Within HSE06, Cu3AgZn2Zr2Se8 (C2, monoclinic) is found to have a median energy of the optical transitions of 4.552 eV.

Na5LiBi2O8 (Cmmm, orthorhombic) was studied in HLE16, where its median energy of the optical transitions equals 4.632 eV.

sodium thiophosphate (Na3PS4) (Pmn21, orthorhombic) was studied in PBEsol, where its median energy of the optical transitions equals 6.984 eV.

Ag_Cu in copper(I) nitrate (CuNO3) (R-3c, rhombohedral) (1 in 8) was studied in MS1, where its median energy of the optical transitions equals 1.502 eV.

Within r2SCAN+D3(BJ), SnSSe (Pmc21, orthorhombic) is found to have a median energy of the optical transitions of 5.185 eV.

AgGaP2Se4S2 (C2, monoclinic) was studied in rev-vdW-DF2, where its median energy of the optical transitions equals 4.050 eV and its energy of mixing from AgGaP2S6 and AgGaP2Se6 in the C2 structure equals 2.779 meV/atom.

Within r2SCAN, CsTlCu2Ti2Se6 (Pm, monoclinic) is found to have a median energy of the optical transitions of 2.909 eV and an energy of mixing from TlCuTiSe3 and CsCuTiSe3 in the P21/m structure of 8.037 meV/atom.

Within PBEsol, BeHgPb2S4 (P-42m, tetragonal) is found to have a median energy of the optical transitions of 3.764 eV.

Within r2SCAN, CsLiGeF6 (C2, monoclinic) is found to have a median energy of the optical transitions of 15.16 eV.

Ag2GeS3 (Cmc21, orthorhombic) was studied in GW (G0W0@HSE06), where its median energy of the optical transitions equals 6.535 eV.

La3LuW6O24 (P1, triclinic) was studied in HSE06, where its median energy of the optical transitions equals 9.691 eV.

CuAg3Hg2Si2Se4Te4 (C2) was studied in HSE06, where its median energy of the optical transitions equals 4.453 eV.

2H-SiC (P63mc) was studied in r2SCAN, where its median energy of the optical transitions equals 7.981 eV.

Within HSEsol, HfZr2TiSi4O16 (P-4m2) is found to have a median energy of the optical transitions of 10.89 eV.

Within PBEsol, magnesium telluride (MgTe) (Fm-3m, cubic) is found to have a median energy of the optical transitions of 4.200 eV.

Within HSE06, CsHg2TlTe4 (I222, orthorhombic) is found to have a median energy of the optical transitions of 4.201 eV.

Mn3WO6 (R-3) was studied in PBEsol (remark: not the ground state; doubtful: two programs disagree under PBEsol), where its median energy of the optical transitions equals 2.080 eV.

Within HSE06, Sn3Pb3O8 (Pm, monoclinic) is found to have a median energy of the optical transitions of 5.768 eV.

Within PBEsol, Sr3PbBa2B2N6 (I4mm, tetragonal) is found to have a median energy of the optical transitions of 4.051 eV and an energy of mixing from Sr2BaBN3 and Pb2BaBN3 in the P4/mmm structure of -35.10 meV/atom.

Within LDA, silver aluminium sulfide (AgAlS2) (P3m1, trigonal) is found to have a median energy of the optical transitions of 5.182 eV.

Ca2MgTe3 (Immm, orthorhombic) was studied in DSH, where its median energy of the optical transitions equals 5.561 eV.

La2SSe2 (Cmcm, orthorhombic) was studied in PBEsol, where its median energy of the optical transitions equals 4.592 eV.

LaBiO2I2 (P4mm, tetragonal) was studied in r2SCAN+rVV10, where its median energy of the optical transitions equals 5.785 eV.

Within PBEsol, LiRhSe2 (P-3m1, trigonal) is found to have a median energy of the optical transitions of 1.753 eV.